Calculated properties

Calculations on a neutral Mo-on-N antisite in ZrMo3C2N2 (C2/m) (32-atom cell) with DFT-PBEsol yield a density of states within about 0.4 eV of the Fermi level of 0.350 states/eV per atom.